Computed values

With r2SCAN, we obtain for Fe$_7$Pd intermetallic (space group I4/mmm, No. 139) a density of 8.403 g/cm3, a mean nearest-neighbour (NN) spacing of 2.491 Å, a unit-cell parameter a of 4.105 Å, a unit-cell parameter c of 11.67 Å and an average nearest-neighbor distance at the 8-coordinate Pd site of 2.549 Å. Calculations on Rh$_8$Ge (rhodium germanide) (space group I4/mmm, No. 139) ((110) plane strained biaxially by +3%, remaining dimensions unchanged) with r2SCAN yield a density of electronic states g(E) within roughly 0.2 eV on either side of the Fermi level of 1.526 states/eV per atom and a mean in-plane normal stress in the tension-positive convention of 13.70 GPa.